the reaction dmbd* + O* → CH3C(CH2)C(CH2)CH2* + OH* on Ru(10-15) (dmbd: 2,3-dimethylbutadiene) was studied in rev-vdW-DF2, where its transition-state C–H bond length for the bond being broken equals 1.48 Å, its length of the forming H-O bond in the transition state equals 1.31 Å, its abs(ν_imag) at the TS, rigid slab equals 1483 cm-1, its net charge on the adsorbate at the saddle point (Bader partitioning) equals -1.15 e and its ZPE correction to Ea,fwd equals -0.17 eV.

Within transition-state theory on RPBE//r2SCAN+rVV10, the etch step (*Si)3SiBr + HF(g) → (*Si)2SiBrF + *SiH (HF breaking the Si-Si back bond) on Si(111) surface with each topmost Si atom bonded to one H atom (A_cell = 1.15 nm²) (remark: r2SCAN+rVV10 missed its lab check on barriers; other bonds change too) is found to have a log₁₀ of the barrier-crossing rate (s⁻¹ per free site) from the gas phase at 25 °C and 1 Torr of -32.5, a log₁₀ of the barrier-crossing rate (s⁻¹ per free site) from the gas phase at 250 °C and 1 Torr of -17.4 and a log₁₀ of the barrier-crossing rate (s⁻¹ per free site) from the gas phase at 600 °C and 1 Torr of -9.2.